Relaxed structures from a DFT study of these cases:
- interstitial O in Mo2C (Pbcn)
- a neutral C vacancy in Mo2C (Pbcn)
- O trapped at a vacancy of C in Mo2C (Pbcn)
- a neutral Mo vacancy in Mo2C (Pbcn)
- O trapped at a vacancy of Mo in Mo2C (Pbcn)
- O migration by the interstitial mechanism in Mo2C (Pbcn)

They can include metastable forms, forms that only their symmetry keeps from distorting, and reference structures, such as a clean host or a free molecule. Many lattices were held, and may come from another functional. Learned potentials proposed many of the starting structures, and made any amorphous part.

A supercell (48 C, 96 Mo and 1 O atoms), relaxed in r2SCAN:
145
Lattice="0 -6.053 -10.4277 0 -6.053 10.4277 -14.1713 -6.053 0" pbc="T T T"
C -9.453 -9.822 -9.115
C -2.342 -6.791 -9.13
Mo -10.591 -11.381 -8.225
Mo -5.927 -8.343 -8.224
Mo -1.156 -5.298 -8.22
Mo -13.006 -12.848 -7.402
Mo -8.243 -9.801 -7.419
Mo -3.566 -6.801 -7.42
C -11.807 -11.367 -6.518
C -9.45 -8.337 -6.52
C -4.723 -8.338 -6.514
C -2.36 -5.311 -6.511
Mo -10.6 -12.846 -5.623
Mo -10.649 -9.824 -5.63
Mo -5.931 -9.821 -5.627
Mo -5.899 -6.808 -5.635
Mo -1.164 -6.797 -5.63
Mo -12.978 -14.39 -4.803
Mo -13.014 -11.36 -4.802
Mo -8.303 -11.383 -4.809
Mo -12.961 -8.341 -4.806
Mo -8.257 -8.346 -4.797
Mo -3.524 -8.338 -4.8
Mo -3.567 -5.327 -4.811
C -11.82 -12.843 -3.916
C -7.084 -12.844 -3.925
C -14.16 -9.819 -3.905
C -9.447 -9.827 -3.909
C -4.727 -9.815 -3.917
C -0.006 -9.822 -3.91
C -7.102 -6.807 -3.914
C -2.359 -6.801 -3.911
Mo -10.68 -14.393 -3.042
Mo -10.629 -11.352 -3.034
Mo -5.871 -11.36 -3.026
Mo -10.653 -8.345 -3.016
Mo -5.916 -8.321 -3.026
Mo -1.204 -8.346 -3.026
Mo -5.909 -5.328 -3.029
Mo -1.161 -5.315 -3.03
Mo -1.179 -2.317 -3.025
Mo -3.58 -3.87 -2.305
Mo -12.973 -15.867 -2.2
Mo -8.263 -12.877 -2.178
Mo -13.021 -12.838 -2.191
Mo -12.943 -9.803 -2.186
Mo -8.253 -9.822 -2.193
Mo -3.527 -9.843 -2.196
Mo -8.308 -6.777 -2.204
Mo -3.571 -6.772 -2.196
C -9.578 -14.392 -1.297
C -11.814 -11.354 -1.306
C -7.077 -11.355 -1.305
C -2.338 -11.395 -1.29
C -14.13 -8.307 -1.286
C -9.44 -8.337 -1.305
C -4.716 -8.333 -1.304
C -0.004 -8.328 -1.306
C -7.09 -5.31 -1.308
C -2.358 -5.305 -1.293
O -2.643 -2.34 -1.347
Mo -10.681 -15.88 -0.388
Mo -5.861 -12.851 -0.418
Mo -10.619 -12.823 -0.407
Mo -10.643 -9.818 -0.405
Mo -5.914 -9.814 -0.407
Mo -1.206 -9.807 -0.412
Mo -10.603 -6.788 -0.415
Mo -5.882 -6.796 -0.415
Mo -1.151 -6.754 -0.413
Mo -5.876 -3.809 -0.444
Mo -1.209 -3.736 -0.399
Mo -1.011 -0.635 -0.332
Mo -13.026 -17.423 0.421
Mo -12.976 -14.385 0.413
Mo -8.265 -14.379 0.407
Mo -13.003 -11.358 0.418
Mo -3.533 -11.362 0.42
Mo -8.262 -11.348 0.415
Mo -12.933 -8.35 0.436
Mo -8.243 -8.337 0.419
Mo -3.521 -8.333 0.412
Mo -8.276 -5.304 0.423
Mo -3.572 -5.328 0.422
Mo -3.561 -2.299 0.509
C -14.169 -15.866 1.304
C -7.079 -12.851 1.305
C -11.813 -12.843 1.307
C -9.438 -9.819 1.305
C -4.712 -9.825 1.302
C -11.799 -6.795 1.312
C -7.086 -6.796 1.306
C -2.354 -6.799 1.304
C -4.725 -3.776 1.325
C -0.008 -3.773 1.294
Mo -10.666 -14.4 2.203
Mo -10.609 -11.363 2.191
Mo -5.878 -11.365 2.198
Mo -10.641 -8.341 2.194
Mo -5.919 -8.336 2.183
Mo -1.198 -8.336 2.195
Mo -5.888 -5.309 2.193
Mo -1.151 -5.316 2.192
Mo -1.206 -2.286 2.193
Mo -12.97 -15.877 3.027
Mo -13.012 -12.847 3.021
Mo -8.296 -12.842 3.009
Mo -12.976 -9.824 3.019
Mo -8.248 -9.822 3.019
Mo -3.519 -9.824 3.02
Mo -8.286 -6.797 3.023
Mo -3.555 -6.792 3.023
Mo -3.523 -3.768 3.034
C -11.812 -11.365 3.91
C -7.098 -11.375 3.906
C -9.443 -8.341 3.912
C -4.726 -8.334 3.902
C 0.001 -8.34 3.915
C -7.097 -5.303 3.91
C -2.346 -5.32 3.908
C -0.003 -2.287 3.909
Mo -10.607 -12.841 4.799
Mo -10.652 -9.815 4.796
Mo -5.928 -9.825 4.772
Mo -1.206 -9.803 4.813
Mo -5.882 -6.783 4.779
Mo -1.159 -6.805 4.822
Mo -1.202 -3.77 4.798
Mo -13.018 -11.365 5.627
Mo -8.292 -11.361 5.637
Mo -8.237 -8.353 5.622
Mo -3.525 -8.342 5.621
Mo -3.559 -5.309 5.631
C -11.805 -12.847 6.506
C -4.761 -9.85 6.469
C -9.456 -9.819 6.512
C -2.369 -6.817 6.535
Mo -10.615 -11.366 7.391
Mo -5.883 -8.297 7.352
Mo -1.181 -5.309 7.406
Mo -12.982 -12.837 8.229
Mo -3.705 -6.665 8.172
Mo -8.258 -9.802 8.258
C -11.808 -11.361 9.122
C -6.945 -8.323 9.121

A supercell (48 C, 96 Mo and 1 O atoms), relaxed in r2SCAN:
145
Lattice="0 -6.053 -10.4277 0 -6.053 10.4277 -14.1713 -6.053 0" pbc="T T T"
C -9.454 -9.836 -9.123
Mo -10.599 -11.377 -8.229
Mo -5.949 -8.308 -8.199
Mo -1.144 -5.336 -8.236
Mo -13.02 -12.829 -7.42
Mo -8.261 -9.837 -7.397
Mo -3.504 -6.812 -7.351
C -11.804 -11.368 -6.519
C -9.453 -8.343 -6.514
C -4.716 -8.338 -6.5
C -2.342 -5.3 -6.515
Mo -10.599 -12.841 -5.624
Mo -10.65 -9.819 -5.628
Mo -5.931 -9.819 -5.622
Mo -5.876 -6.782 -5.63
Mo -1.145 -6.789 -5.624
Mo -12.96 -14.398 -4.788
Mo -13.003 -11.362 -4.802
Mo -8.291 -11.363 -4.798
Mo -3.515 -8.357 -4.789
Mo -12.96 -8.34 -4.812
Mo -8.239 -8.341 -4.807
Mo -3.552 -5.31 -4.793
C -14.17 -15.875 -3.912
C -11.805 -12.846 -3.912
C -7.091 -12.847 -3.913
C -14.165 -9.816 -3.919
C -9.452 -9.815 -3.913
C -4.73 -9.829 -3.905
C -7.079 -6.796 -3.914
C -2.36 -6.805 -3.917
Mo -10.647 -14.394 -3.018
Mo -10.604 -11.366 -3.025
Mo -5.875 -11.39 -3.01
Mo -10.639 -8.335 -3.03
Mo -5.927 -8.343 -3.021
Mo -1.19 -8.336 -3.022
Mo -5.886 -5.315 -3.024
Mo -1.164 -5.3 -3.034
Mo -1.187 -2.287 -3.016
Mo -12.959 -15.87 -2.2
Mo -13.002 -12.851 -2.194
Mo -8.301 -12.842 -2.204
Mo -12.966 -9.845 -2.204
Mo -8.243 -9.805 -2.203
Mo -3.516 -9.811 -2.196
Mo -8.289 -6.798 -2.202
Mo -3.559 -6.803 -2.197
Mo -3.525 -3.763 -2.202
C -14.155 -14.391 -1.308
C -9.456 -14.398 -1.307
C -11.797 -11.374 -1.306
C -2.357 -11.352 -1.316
C -7.11 -11.342 -1.325
C -14.11 -8.323 -1.326
C -9.448 -8.335 -1.307
C -4.724 -8.339 -1.304
C -7.098 -5.334 -1.315
C -2.379 -5.328 -1.319
Mo -1.046 -3.916 -0.511
Mo -10.656 -15.872 -0.41
Mo -10.614 -12.853 -0.412
Mo -5.942 -12.834 -0.415
Mo -10.651 -9.82 -0.422
Mo -5.918 -9.828 -0.419
Mo -1.194 -9.813 -0.41
Mo -10.599 -6.788 -0.416
Mo -5.884 -6.798 -0.418
Mo -1.161 -6.807 -0.411
Mo -5.94 -3.809 -0.434
Mo -13.011 -17.42 0.413
Mo -12.977 -14.394 0.424
Mo -8.262 -14.426 0.4
Mo -13.002 -11.365 0.409
Mo -8.328 -11.356 0.386
Mo -3.507 -11.328 0.443
Mo -12.908 -8.371 0.401
Mo -8.246 -8.344 0.412
Mo -3.524 -8.335 0.42
Mo -8.289 -5.324 0.409
Mo -3.567 -5.322 0.405
Mo -3.714 -2.283 0.43
O -1.8 -2.247 0.379
C -11.806 -12.857 1.311
C -7.235 -12.845 1.296
C -4.63 -12.835 1.327
C -14.128 -9.796 1.331
C -9.454 -9.816 1.308
C -4.721 -9.822 1.311
C -0.008 -9.834 1.309
C -11.803 -6.797 1.305
C -7.087 -6.807 1.304
C -2.362 -6.789 1.305
C -4.777 -3.791 1.319
Mo -10.655 -14.4 2.191
Mo -10.605 -11.376 2.201
Mo -5.906 -11.372 2.164
Mo -5.937 -8.359 2.207
Mo -10.64 -8.341 2.196
Mo -1.188 -8.322 2.183
Mo -5.904 -5.324 2.197
Mo -1.161 -5.282 2.185
Mo -1.21 -2.231 2.295
Mo -12.982 -15.884 3.031
Mo -13.016 -12.842 3.018
Mo -8.316 -12.845 3.047
Mo -12.964 -9.832 3.038
Mo -8.255 -9.815 3.035
Mo -3.513 -9.814 3.026
Mo -8.293 -6.793 3.018
Mo -3.559 -6.802 3.026
Mo -3.543 -3.793 3.036
C -11.81 -11.367 3.915
C -7.091 -11.36 3.914
C -9.452 -8.336 3.918
C -4.72 -8.337 3.908
C -0.006 -8.336 3.914
C -7.089 -5.316 3.915
C -2.356 -5.308 3.909
C -14.127 -8.329 3.952
Mo -10.616 -12.85 4.797
Mo -10.646 -9.818 4.804
Mo -5.927 -9.825 4.788
Mo -1.202 -9.814 4.807
Mo -5.893 -6.798 4.796
Mo -1.166 -6.792 4.801
Mo -1.204 -3.761 4.797
Mo -13.012 -11.369 5.633
Mo -8.283 -11.368 5.631
Mo -8.243 -8.348 5.626
Mo -3.527 -8.333 5.634
Mo -3.567 -5.31 5.625
C -11.809 -12.848 6.515
C -9.451 -9.822 6.515
C -4.727 -9.82 6.516
C -2.365 -6.799 6.521
Mo -10.605 -11.372 7.402
Mo -5.946 -8.348 7.4
Mo -1.165 -5.313 7.391
Mo -13.016 -12.82 8.238
Mo -8.249 -9.83 8.234
Mo -3.581 -6.775 8.225
C -11.798 -11.359 9.119
C -4.774 -8.332 9.102
Mo -1.048 -6.653 9.978

A supercell (48 C, 96 Mo and 1 O atoms), relaxed in r2SCAN:
145
Lattice="0 -6.053 -10.4277 0 -6.053 10.4277 -14.1713 -6.053 0" pbc="T T T"
Mo -13.004 -11.393 -10.018
C -9.44 -9.828 -9.126
C -2.362 -6.794 -9.13
Mo -10.608 -11.366 -8.232
Mo -5.931 -8.336 -8.245
Mo -1.153 -5.325 -8.233
Mo -13.002 -12.858 -7.4
Mo -12.971 -9.835 -7.378
Mo -8.241 -9.819 -7.411
Mo -3.574 -6.791 -7.421
C -11.813 -11.372 -6.5
C -9.439 -8.343 -6.512
C -4.743 -8.336 -6.531
C -2.367 -5.306 -6.531
Mo -1.167 -6.789 -5.655
Mo -10.601 -12.841 -5.628
Mo -10.654 -9.817 -5.627
Mo -5.939 -9.816 -5.628
Mo -5.904 -6.792 -5.645
Mo -1.206 -3.784 -5.598
Mo -12.969 -14.397 -4.798
Mo -13.03 -11.389 -4.789
Mo -8.291 -11.356 -4.808
Mo -12.971 -8.37 -4.78
Mo -3.54 -8.352 -4.842
Mo -8.245 -8.337 -4.798
Mo -3.609 -5.287 -4.85
C -2.446 -6.784 -4.013
C -11.791 -12.85 -3.925
C -7.103 -12.826 -3.924
C -9.449 -9.819 -3.913
C -4.726 -9.81 -3.915
C -7.088 -6.784 -3.914
C -0.026 -3.812 -3.881
Mo -1.173 -8.365 -3.097
Mo -10.639 -14.397 -3.024
Mo -10.602 -11.364 -3.021
Mo -5.896 -11.345 -3.032
Mo -10.651 -8.352 -3.017
Mo -5.921 -8.317 -3.026
Mo -5.921 -5.279 -3.042
Mo -1.28 -5.329 -2.967
Mo -1.214 -2.299 -3.029
Mo -3.557 -3.59 -2.28
Mo -12.919 -15.909 -2.188
Mo -12.917 -12.924 -2.167
Mo -8.294 -12.834 -2.196
Mo -12.987 -9.839 -2.178
Mo -8.241 -9.808 -2.201
Mo -3.529 -9.825 -2.188
Mo -8.294 -6.788 -2.2
Mo -3.665 -6.705 -2.22
O -1.727 -6.987 -1.799
C -14.084 -14.449 -1.307
C -9.445 -14.388 -1.306
C -11.799 -11.37 -1.304
C -2.345 -11.352 -1.297
C -7.091 -11.346 -1.31
C -9.441 -8.34 -1.306
C -4.699 -8.318 -1.304
C -7.091 -5.297 -1.311
C -2.637 -5.026 -1.314
C -0.014 -2.296 -1.301
Mo -10.626 -15.893 -0.421
Mo -10.598 -12.854 -0.41
Mo -5.9 -12.819 -0.418
Mo -10.64 -9.821 -0.422
Mo -5.922 -9.801 -0.424
Mo -1.156 -9.829 -0.421
Mo -10.605 -6.808 -0.408
Mo -5.886 -6.776 -0.436
Mo -1.214 -3.786 -0.405
Mo -5.954 -3.737 -0.413
Mo -1.159 -0.748 -0.415
Mo -0.846 -6.862 -0.065
Mo -8.24 -14.391 0.409
Mo -8.286 -11.356 0.41
Mo -3.564 -11.363 0.407
Mo -12.963 -11.346 0.447
Mo -12.975 -8.339 0.416
Mo -8.241 -8.334 0.41
Mo -3.536 -8.334 0.439
Mo -8.283 -5.312 0.412
Mo -3.547 -2.263 0.421
Mo -12.914 -14.439 0.466
Mo -3.541 -5.325 0.457
C -14.157 -15.904 1.322
C -11.775 -12.861 1.329
C -7.089 -12.839 1.3
C -14.167 -9.818 1.316
C -9.448 -9.818 1.296
C -4.723 -9.812 1.294
C -11.802 -6.802 1.309
C -7.085 -6.787 1.295
C -4.713 -3.776 1.288
C -2.366 -6.819 1.353
Mo -10.632 -14.408 2.2
Mo -10.595 -11.37 2.206
Mo -5.892 -11.353 2.183
Mo -1.213 -8.387 2.225
Mo -10.647 -8.346 2.192
Mo -5.933 -8.328 2.182
Mo -5.895 -5.298 2.184
Mo -1.168 -5.278 2.218
Mo -1.203 -2.286 2.196
Mo -13.006 -12.859 3.025
Mo -8.284 -12.848 3.016
Mo -12.963 -9.827 3.028
Mo -8.248 -9.811 3.011
Mo -3.532 -9.819 3.016
Mo -8.288 -6.795 3.012
Mo -3.566 -6.786 3.039
Mo -3.53 -3.769 3.029
C -14.169 -14.406 3.933
C -11.813 -11.376 3.911
C -7.094 -11.36 3.895
C -14.169 -8.339 3.909
C -9.453 -8.338 3.907
C -4.739 -8.332 3.894
C -7.092 -5.312 3.902
C -2.366 -5.309 3.931
Mo -10.599 -12.85 4.802
Mo -10.645 -9.823 4.795
Mo -5.955 -9.8 4.771
Mo -5.897 -6.785 4.794
Mo -1.153 -6.801 4.812
Mo -1.188 -3.771 4.796
Mo -13.008 -11.397 5.627
Mo -8.298 -11.366 5.611
Mo -8.255 -8.335 5.623
Mo -3.542 -8.308 5.607
Mo -3.563 -5.303 5.636
C -11.805 -12.872 6.515
C -14.122 -9.865 6.498
C -9.447 -9.83 6.507
C -4.775 -9.787 6.476
C -2.354 -6.789 6.522
Mo -10.595 -11.385 7.4
Mo -5.959 -8.309 7.393
Mo -1.157 -5.298 7.401
Mo -13.004 -12.873 8.239
Mo -8.26 -9.816 8.23
Mo -3.575 -6.745 8.228
C -11.793 -11.395 9.126
C -4.761 -8.281 9.124

A supercell (47 C, 96 Mo and 1 O atoms), relaxed in r2SCAN:
144
Lattice="0 -6.053 -10.4277 0 -6.053 10.4277 -14.1713 -6.053 0" pbc="T T T"
Mo -13.008 -11.369 -10.014
C -9.446 -9.822 -9.124
C -2.363 -6.791 -9.126
Mo -10.612 -11.362 -8.234
Mo -5.925 -8.339 -8.236
Mo -1.159 -5.31 -8.233
Mo -13.012 -12.851 -7.4
Mo -8.247 -9.819 -7.408
Mo -3.565 -6.799 -7.407
C -11.815 -11.366 -6.507
C -9.448 -8.34 -6.518
C -4.725 -8.339 -6.516
C -2.381 -5.313 -6.522
Mo -10.604 -12.841 -5.629
Mo -10.646 -9.815 -5.622
Mo -5.924 -9.817 -5.627
Mo -5.885 -6.793 -5.627
Mo -1.175 -6.801 -5.631
Mo -12.976 -14.384 -4.803
Mo -13.02 -11.394 -4.824
Mo -8.286 -11.368 -4.802
Mo -8.247 -8.335 -4.801
Mo -3.523 -8.339 -4.8
Mo -3.573 -5.315 -4.788
C -11.814 -12.839 -3.924
C -7.085 -12.847 -3.912
C -9.441 -9.82 -3.911
C -4.725 -9.82 -3.908
C 0 -9.822 -3.911
C -7.087 -6.794 -3.911
C -2.357 -6.786 -3.898
O 0.001 -3.783 -3.911
Mo -10.649 -14.392 -3.021
Mo -10.598 -11.368 -3.034
Mo -5.887 -11.366 -3.02
Mo -10.641 -8.347 -3.015
Mo -5.926 -8.341 -3.019
Mo -1.196 -8.332 -3.02
Mo -5.887 -5.315 -3.021
Mo -1.154 -5.338 -3
Mo -12.971 -15.879 -2.196
Mo -12.995 -12.855 -2.191
Mo -8.287 -12.845 -2.196
Mo -8.243 -9.818 -2.193
Mo -3.524 -9.819 -2.193
Mo -8.288 -6.789 -2.195
Mo -3.568 -6.788 -2.193
Mo -3.526 -3.762 -2.2
Mo -12.959 -9.869 -2.119
C -14.165 -14.391 -1.303
C -9.446 -14.392 -1.306
C -11.791 -11.366 -1.3
C -7.088 -11.365 -1.303
C -2.362 -11.358 -1.302
C -9.444 -8.333 -1.307
C -4.72 -8.336 -1.303
C -7.086 -5.309 -1.302
C -2.357 -5.313 -1.316
C -0.009 -2.292 -1.312
Mo -10.65 -15.87 -0.408
Mo -10.607 -12.852 -0.415
Mo -5.886 -12.844 -0.414
Mo -10.642 -9.814 -0.422
Mo -5.927 -9.817 -0.416
Mo -1.196 -9.818 -0.412
Mo -10.609 -6.791 -0.41
Mo -5.885 -6.792 -0.414
Mo -1.161 -6.798 -0.422
Mo -5.925 -3.766 -0.414
Mo -1.212 -3.762 -0.414
Mo -1.173 -0.76 -0.432
Mo -12.968 -14.388 0.419
Mo -8.247 -14.392 0.415
Mo -13.013 -11.363 0.412
Mo -8.287 -11.364 0.414
Mo -3.562 -11.361 0.412
Mo -12.968 -8.349 0.392
Mo -8.243 -8.341 0.412
Mo -3.517 -8.342 0.412
Mo -8.289 -5.315 0.414
Mo -3.56 -5.309 0.411
Mo -3.526 -2.284 0.414
C -14.168 -15.873 1.307
C -11.809 -12.844 1.305
C -7.086 -12.846 1.303
C -9.445 -9.818 1.306
C -4.727 -9.818 1.3
C -11.815 -6.797 1.303
C -7.086 -6.794 1.303
C -2.358 -6.797 1.302
C -4.726 -3.769 1.302
C -0.005 -3.766 1.299
Mo -10.647 -14.39 2.192
Mo -10.611 -11.36 2.193
Mo -5.885 -11.364 2.192
Mo -10.656 -8.342 2.194
Mo -5.928 -8.341 2.194
Mo -1.204 -8.349 2.212
Mo -5.884 -5.314 2.192
Mo -1.165 -5.316 2.192
Mo -1.204 -2.282 2.187
Mo -12.96 -15.869 3.019
Mo -12.999 -12.866 3.038
Mo -8.286 -12.844 3.02
Mo -12.975 -9.818 3.017
Mo -8.245 -9.817 3.021
Mo -3.53 -9.814 3.028
Mo -8.287 -6.792 3.019
Mo -3.563 -6.791 3.016
Mo -3.522 -3.764 3.014
C -14.164 -14.398 3.917
C -11.81 -11.358 3.908
C -7.084 -11.365 3.909
C -9.452 -8.336 3.909
C -4.729 -8.333 3.912
C -7.086 -5.309 3.908
C -2.367 -5.31 3.906
C -0.007 -2.285 3.908
Mo -1.214 -9.868 4.728
Mo -10.616 -12.85 4.792
Mo -10.648 -9.818 4.798
Mo -5.93 -9.818 4.799
Mo -5.883 -6.789 4.801
Mo -1.165 -6.801 4.796
Mo -1.201 -3.774 4.802
Mo -13.018 -11.373 5.615
Mo -8.286 -11.366 5.626
Mo -8.246 -8.341 5.625
Mo -3.531 -8.347 5.621
Mo -3.567 -5.311 5.627
Mo -12.973 -14.311 5.654
C -11.796 -12.839 6.52
C -9.447 -9.819 6.514
C -4.732 -9.821 6.517
C -2.376 -6.786 6.514
Mo -10.605 -11.364 7.407
Mo -5.924 -8.334 7.406
Mo -1.2 -8.259 7.377
Mo -1.154 -5.319 7.418
Mo -13.007 -12.854 8.238
Mo -8.248 -9.817 8.233
Mo -3.556 -6.798 8.241
C -11.805 -11.363 9.127
C -4.724 -8.34 9.123

A supercell (47 C, 96 Mo and 1 O atoms), relaxed in r2SCAN:
144
Lattice="0 -6.053 -10.4277 0 -6.053 10.4277 -14.1713 -6.053 0" pbc="T T T"
C -9.445 -9.821 -9.124
C -2.364 -6.796 -9.128
Mo -10.602 -11.374 -8.248
Mo -5.925 -8.335 -8.237
Mo -1.161 -5.322 -8.237
Mo -13.015 -12.84 -7.408
Mo -8.237 -9.816 -7.412
Mo -3.566 -6.792 -7.41
C -11.772 -11.355 -6.559
C -9.444 -8.34 -6.517
C -4.725 -8.34 -6.522
C -2.353 -5.292 -6.513
Mo -10.606 -12.855 -5.644
Mo -10.656 -9.804 -5.62
Mo -5.923 -9.823 -5.628
Mo -5.893 -6.804 -5.632
Mo -1.181 -6.797 -5.641
Mo -1.176 -3.772 -5.591
Mo -13.043 -11.301 -4.905
Mo -12.975 -14.361 -4.791
Mo -8.278 -11.368 -4.807
Mo -12.967 -8.365 -4.79
Mo -8.235 -8.346 -4.808
Mo -3.533 -8.34 -4.802
Mo -3.601 -5.308 -4.836
C -11.781 -12.814 -3.939
C -7.089 -12.848 -3.913
C -9.441 -9.822 -3.915
C -4.722 -9.827 -3.91
C -0.004 -9.816 -3.912
C -7.085 -6.798 -3.91
C -2.395 -6.798 -3.918
Mo -1.378 -5.232 -3.079
Mo -1.201 -2.33 -3.08
Mo -10.647 -14.387 -3.016
Mo -10.545 -11.399 -3.008
Mo -5.881 -11.37 -3.021
O -13.627 -11.292 -2.997
Mo -10.648 -8.338 -3.022
Mo -5.924 -8.345 -3.021
Mo -1.211 -8.346 -3.015
Mo -5.89 -5.316 -3.017
Mo -12.97 -15.878 -2.199
Mo -8.288 -12.85 -2.189
Mo -8.237 -9.814 -2.194
Mo -3.519 -9.822 -2.194
Mo -12.858 -9.673 -2.162
Mo -8.289 -6.789 -2.199
Mo -3.578 -6.812 -2.186
Mo -3.545 -3.749 -2.204
Mo -12.878 -12.975 -2.107
C -9.438 -14.402 -1.301
C -7.087 -11.362 -1.303
C -2.358 -11.37 -1.305
C -11.752 -11.348 -1.284
C -4.731 -8.352 -1.297
C -0.02 -8.355 -1.29
C -9.435 -8.331 -1.302
C -7.089 -5.313 -1.304
C -2.398 -5.309 -1.291
C -0.022 -2.277 -1.321
Mo -10.643 -15.88 -0.413
Mo -10.612 -12.874 -0.407
Mo -5.882 -12.837 -0.412
Mo -10.655 -9.794 -0.42
Mo -5.923 -9.825 -0.409
Mo -1.202 -9.829 -0.404
Mo -10.601 -6.792 -0.41
Mo -5.883 -6.797 -0.412
Mo -1.163 -6.791 -0.408
Mo -5.929 -3.763 -0.413
Mo -1.225 -3.746 -0.42
Mo -1.154 -0.734 -0.409
Mo -13.007 -17.418 0.413
Mo -12.978 -14.382 0.426
Mo -8.24 -14.396 0.415
Mo -12.999 -11.365 0.413
Mo -8.278 -11.364 0.419
Mo -3.57 -11.374 0.405
Mo -12.983 -8.342 0.419
Mo -8.244 -8.345 0.416
Mo -3.526 -8.34 0.415
Mo -8.285 -5.315 0.41
Mo -3.578 -5.319 0.416
Mo -3.52 -2.292 0.408
C -11.809 -12.845 1.315
C -7.089 -12.842 1.302
C -9.445 -9.823 1.306
C -4.716 -9.824 1.308
C -0.002 -9.831 1.314
C -11.812 -6.799 1.299
C -7.088 -6.796 1.305
C -2.36 -6.795 1.304
C -4.727 -3.767 1.302
C -0.012 -3.774 1.294
Mo -10.645 -14.391 2.195
Mo -10.6 -11.37 2.207
Mo -5.88 -11.366 2.198
Mo -10.653 -8.345 2.185
Mo -5.922 -8.341 2.192
Mo -1.192 -8.332 2.191
Mo -5.882 -5.317 2.192
Mo -1.161 -5.313 2.198
Mo -1.208 -2.286 2.194
Mo -12.972 -15.868 3.032
Mo -13.018 -12.845 3.023
Mo -8.288 -12.845 3.02
Mo -12.98 -9.819 3.021
Mo -8.25 -9.821 3.025
Mo -3.518 -9.817 3.034
Mo -8.28 -6.795 3.02
Mo -3.564 -6.797 3.02
Mo -3.53 -3.773 3.02
C -11.816 -11.363 3.908
C -7.086 -11.366 3.909
C -9.453 -8.339 3.906
C -4.729 -8.338 3.91
C -0.002 -8.344 3.928
C -7.082 -5.313 3.905
C -2.363 -5.318 3.914
C -0.001 -2.276 3.912
Mo -10.62 -12.855 4.794
Mo -10.656 -9.816 4.802
Mo -5.93 -9.82 4.799
Mo -5.881 -6.793 4.8
Mo -1.16 -6.804 4.802
Mo -1.199 -3.776 4.796
Mo -13.003 -11.354 5.636
Mo -8.289 -11.369 5.627
Mo -8.246 -8.347 5.623
Mo -3.528 -8.338 5.626
Mo -3.562 -5.319 5.629
C -11.82 -12.861 6.512
C -9.448 -9.827 6.51
C -4.737 -9.817 6.512
C -2.348 -6.817 6.521
Mo -10.617 -11.365 7.4
Mo -5.929 -8.338 7.402
Mo -1.172 -5.303 7.39
Mo -13.018 -12.852 8.224
Mo -8.253 -9.826 8.229
Mo -3.554 -6.81 8.233
C -11.808 -11.372 9.123
C -4.74 -8.326 9.128
